Simulation summary

Sr2Au3InGa4 in P-4m2, #115
functional: r2SCAN
abs(CQ) for In: 166 MHz
highest nuclear quadrupole resonance frequency of indium: 27.6 MHz

MgHf2Zr3N6 in C2/m, #12
functional: r2SCAN
ħω_p (intraband, unscreened): 5.64 eV
minimum unscreened plasma energy over polarizations: 4.82 eV
lowest bulk plasmon energy: 2.80 eV
transparency window width above the plasmon energy: 0.00 eV
−ε′/ε″ (633 nm): 2.4
percentage of solar radiation absorbed by an opaque slab: 31 %

ScZnSi in P63/mmc, #194
functional: r2SCAN
perceptual lightness L*: 76
colour parameter a*: 0.00
CIE b*: 1
C*ab: 2

SrLaPd in Cmcm
functional: r²SCAN+rVV10
Sr 4d PDOS at EF (states/eV/Sr atom): 0.74
La 5d PDOS at EF (states/eV/La atom): 1.23
La 4f PDOS at EF (states/eV/La atom): 0.11
Pd 4d PDOS at EF (states/eV/Pd atom): 0.087

Pt2B in Fm-3m, #225
functional: r2SCAN
density of states at the Fermi energy: 0.24 per eV per atom

Ti4Ta2C3P3 in C2/c
functional: r2SCAN
electron occupation of the 3d subshell per titanium atom: 2.9
centroid of the occupied Ti 3d PDOS (EF = 0): -2.78 eV
electron occupation of the 5d subshell per tantalum atom: 3.9
electron occupation of the 2p subshell per carbon atom: 3.4
centroid of the occupied C 2p PDOS (EF = 0): -3.79 eV
electron occupation of the 3p subshell per phosphorus atom: 3.8

C9H5BrO2 in P21
functional: r²SCAN+rVV10
formation energy per atom: -0.1 eV atom⁻¹

MgCo2B2 in I4/mmm, #139
functional: r2SCAN
calculated E_gap: 0.0 eV